Calculated properties

With r2SCAN+rVV10//rev-vdW-DF2, we obtain for CH₃C_ad → CH₂C_ad + H_ad on RhSi(011) (MnP-type, Si-terminated, axes b < a < c) (remark: the same calculation in rev-vdW-DF2 missed its lab check) a barrier height from the adsorbed reactant to the transition state of 0.55 eV.
Calculations on isopropoxodimethylaluminium adsorbed on Cu₂O(100) surface bearing 5.6 bridging OH groups per nm², representing the native oxide of copper (in-plane cell area 1.43 nm²) with r2SCAN+rVV10 (remark: includes a rearrangement of the surface) yield a shortest distance from the molecule's Al to the surface's O of 1.84 Å, a shortest distance from the molecule's O to the surface's Cu of 1.89 Å, a shortest distance from the molecule's O to the surface's H of 2.06 Å, a maximum Al-O bond elongation upon adsorption of 8 % and an adsorbate net charge from Bader analysis of 0.12 e.
With r2SCAN+rVV10, we obtain for polar orthorhombic (Pca21) HfO2 with Ce on 9.38% of the cation sites (stress-free, one quasi-random Hf29Ce3O64 cell) a calculated density of 10.142 g/cm3 and an effective polar optical phonon frequency of 298 cm-1.
With HSE06-D3(BJ)//r2SCAN+rVV10, we obtain for the etch step (*N)2(*NH)Si(OCH3) + HF(g) → (*N)2(*NH)SiF + CH3OH(g) (HF replacing OCH3) on β-Si3N4(0001) with 6.0 NH2 and 6.0 NH per nm² (1.50 nm² cell) an E_LUMO of the reacted slab (E_vac = 0, any gas product removed) of -0.74 eV.
Calculations on SiCl₃N(C(CH₃)(NCH(CH₃)₂))(CH(CH₃)₂)* on NiSi₂(111) (Si termination) with r2SCAN+rVV10//rev-vdW-DF2 (remark: the same calculation in rev-vdW-DF2 missed its lab check; a lower, chelated state may have been missed) yield an adsorption energy (negative values indicate binding) of -0.40 eV and a formation energy against CH₄(g), NH₃(g), SiH₄(g), HCl(g) and H₂(g) of 4.11 eV.
Calculations on a Si adatom on Cu(100) with transition-state theory on r2SCAN+rVV10 (remark: this method missed its lab check on barriers) yield an adatom hop rate per path along the easy diffusion direction at 25 °C of 0.00054 s⁻¹, an adatom hop rate per path along the easy diffusion direction at 100 °C of 0.94 s⁻¹, an adatom hop rate per path along the easy diffusion direction at 250 °C of 4700 s⁻¹ and an adatom hop rate per path along the easy diffusion direction at 400 °C of 520000 s⁻¹.
With rev-vdW-DF2, we obtain for the band of the C-H stretch of CH3 bonded to N (one mode per cell) at the reacting site after the step Si-H* + Hf(NEtMe)4 → Si-NEtMe* + HfH(NEtMe)3 on H-saturated Si(100)-2×1 (two H per dimer, one on each Si) (1.2 nm² per periodic cell) (remark: the product may have lower forms) a harmonic wavenumber of 2948 cm-1.
With HSE06 on r2SCAN geometries, we obtain for a Ga atom (bonded to 6 O; to 5 O without the defect; 3.49 Å from the defect) at an O vacancy (charge +2; the missing O was bonded to 1 Ga and 2 Zn; nearest metals Ga at 1.8 Å, Zn at 2.1 Å, Zn at 2.2 Å, Ga at 3.2 Å and Zn at 3.5 Å) in amorphous gallium-zinc oxide (1:1 Ga:Zn) (remark: such values missed their lab check; a learned potential made the glass) a ⁷¹Ga NMR quadrupolar coupling parameter C_Q of -18.1 MHz.
With r²SCAN, we obtain for Zn at the [11̄00](112̄2) STGB in hcp Ru (tilt axis [11̄00], boundary plane (112̄2)) (on a Ru site at a distance of 2.3 Å from the grain boundary plane, 1 solute atom per 0.95 nm² of boundary) (remark: this method missed its lab check) a segregation energy relative to a substitutional site in bulk Ru (negative = favorable segregation) of -0.16 eV.
With ωB97M-V/SMD//B3LYP-D4, we obtain for the reaction of Si(NH₂)₃(N(SiH₃)₂) with HF in water to yield SiF(NH₂)₃ and SiH₃(NHSiH₃) (purely implicit solvation in pure water, undissociated molecules at 1 M) (remark: checked against only a few measurements; the continuum hydrates HF too weakly) a ΔrG(25 °C) of -86.0 kJ mol⁻¹ and a change in electronic energy on reaction of -65.7 kJ mol⁻¹.
Calculations on a C–H defect pair (C_{O}–Hᵢ) in bixbyite In₂O₃ [Ia3̄] (charge -1, C1 symmetry, local vibrational mode: the highest of 4, mainly a stretch of C-H) with HSE06 at r2SCAN's lattice yield a harmonic wavenumber of 3065 cm-1.
Calculations on a Zn atom (bonded to 3 O; to 4 O without the defect; 2.59 Å from the defect) at an O vacancy holding two H (charge +2; as one H on metal and a hydroxyl; the missing O was bonded to 2 Ga and 1 Zn; nearest metals Ga at 1.9 Å, Ga at 1.9 Å, Zn at 2.6 Å, In at 3.6 Å and Ga at 3.8 Å) in underdense amorphous InGaZnO₄ of density 5.24 g/cm³ with LAK on r2SCAN geometries (remark: such values missed their lab check; a learned potential made the glass) yield a ⁶⁷Zn quadrupolar coupling constant C_Q of 54.1 MHz.
Calculations on the reaction [TiBr(OH)₃(H₂O)₂] (distorted octahedral, S = 0) → [TiBr(OH)₃(H₂O)] (trigonal bipyramidal, S = 0) in water (reaction balanced with liquid water) with LC-ωPBE-D3(BJ)/SMD//B3LYP-D4 with no outer waters (remark: not checked against measurements) yield a standard Gibbs free energy change at 25 °C of 7.3 kJ mol⁻¹.
Calculations on the reaction MoH2(Cp)* → MoH(Cp)* + H* on Si-terminated Mo3Si(110) with harmonic transition-state theory on rev-vdW-DF2 (remark: this method missed its lab check on barriers) yield a 200 °C forward rate constant, log10(k/s⁻¹) of 11.7, a 300 °C forward rate constant, log10(k/s⁻¹) of 11.9, a 400 °C forward rate constant, log10(k/s⁻¹) of 12.1 and a log₁₀(k_−1/s⁻¹), reverse step, per site with θ = 1 for each reacting adsorbate, T = 300 °C of 11.7.
With HSE06+rVV10 on r2SCAN+rVV10 geometries, we obtain for one Al atom on free-standing pristine monolayer h-BN, at 6% biaxial tension (remark: the same calculation in r2SCAN+rVV10 missed its lab check) an E_ads at the most favorable site, referenced to the isolated atom, positive for binding of 0.50 eV and a saddle-point energy for permeation relative to the free atom of 2.26 eV.
Calculations on rock-salt MgO with 2 Be for Mg in 16 formula units (one quasi-random cell, stress-free, space group Cm, pseudocubic axes a ≤ b ≤ c) with GGA-PBEsol (remark: not checked against measurements) yield a lattice constant a of 4.185 Å, a b-axis lattice constant of 4.185 Å, a unit-cell dimension c of 4.199 Å, a formula-unit volume of 18.38 Å^3 and a maximum deviation from 90° of the angles between lattice vectors of 0.6 degrees.